First-principles data

KBO2 [Cmc21] by hybrid DFT (HSE06) => calculated direct gap Eg^dir 5.99 eV